Computed values

When SrSc<sub>2</sub>HfGe<sub>2</sub> (I4mm, No. 107) is calculated with SevenNet-l3i5 (machine-learned potential), the elastic constant C44 is 22.25 GPa.